{"compound": "initially bare wurtzite ZnO(10-10), after replacing 1.5 O per nm² by 2 Br each", "system": "1.34 nm² cell", "method": "r²SCAN+rVV10", "remark": "from a provisional projection", "mean ICOHP of the intact back bonds to O before the modification (surface Zn bonded to 1 Br of the added atoms) [eV]": -2.12, "mean ICOHP of the intact back bonds to O after the modification (surface Zn bonded to 1 Br of the added atoms) [eV]": -2.12}
{"compound": "reorganized amorphous Al2O3 surface with OH termination after HCl adsorption to a coverage of 1.8 nm⁻²", "system": "1.11 nm² cell", "method": "r²SCAN+rVV10", "remark": "a rebuilt layer, which a real surface needn't reach; from a provisional projection; one patch of a glass that a learned potential made", "mean ICOHP of the intact back bonds to O before the modification (surface Al bonded to 1 Cl of the added atoms) [eV]": -5.21, "mean ICOHP of the intact back bonds to O after the modification (surface Al bonded to 1 Cl of the added atoms) [eV]": -5.19}
{"compound": "α-cristobalite SiO2(101) with 4.9 F per nm², after replacing 0.6 O per nm² by 2 F each", "system": "1.63 nm² cell", "method": "r²SCAN+rVV10", "remark": "from a provisional projection", "mean ICOHP of the intact back bonds to O before the modification (surface Si bonded to 1 F of the added atoms) [eV]": -9.09, "mean ICOHP of the intact back bonds to O after the modification (surface Si bonded to 1 F of the added atoms) [eV]": -9.21}
{"compound": "initially clean m-ZrO2(-111) with an adsorbed HCl density of 6.8 × 10¹⁴ cm⁻²", "system": "1.33 nm² cell", "method": "r²SCAN+rVV10", "remark": "a rebuilt layer, which a real surface needn't reach; from a provisional projection", "mean ICOHP of the intact back bonds to O before the modification (surface Zr bonded to 1 Cl of the added atoms) [eV]": -3.89, "mean ICOHP of the intact back bonds to O after the modification (surface Zr bonded to 1 Cl of the added atoms) [eV]": -4.10}
{"compound": "OH-covered am-InGaZnO4 in a rearranged geometry, with 6.9 × 10¹⁴ OH/cm² replaced by Cl", "system": "1.16 nm² cell", "method": "r²SCAN+rVV10", "remark": "a rebuilt layer, which a real surface needn't reach; from a provisional projection; one patch of a glass that a learned potential made", "mean ICOHP of the intact back bonds to O before the modification (surface In bonded to 3 Cl of the added atoms) [eV]": -3.19, "mean ICOHP of the intact back bonds to O after the modification (surface In bonded to 3 Cl of the added atoms) [eV]": -3.19}
{"compound": "initially bare anatase TiO2(101), after replacing 0.9 O per nm² by S", "system": "1.16 nm² cell", "method": "r²SCAN+rVV10", "remark": "from a provisional projection", "mean ICOHP of the intact back bonds to O before the modification (surface Ti bonded to 1 S of the added atoms) [eV]": -4.08, "mean ICOHP of the intact back bonds to O after the modification (surface Ti bonded to 1 S of the added atoms) [eV]": -4.20}
{"compound": "amorphous HfO2 with 5.0 Cl per nm² put in place of OH, relative to a starting surface with 6.7 OH per nm²", "system": "1.20 nm² cell", "method": "r²SCAN+rVV10", "remark": "a rebuilt layer, which a real surface needn't reach; from a provisional projection; one patch of a glass that a learned potential made", "mean ICOHP of the intact back bonds to O before the modification (surface Hf bonded to 1 Cl of the added atoms) [eV]": -4.46, "mean ICOHP of the intact back bonds to O after the modification (surface Hf bonded to 1 Cl of the added atoms) [eV]": -4.51}